{"compound": "Zr6FeGaSn", "space_group": "No. 174", "method": "r2SCAN", "energy of mixing from Zr6FeGa2 and Zr6FeSn2 in the P-62m structure [meV/atom]": -0.479}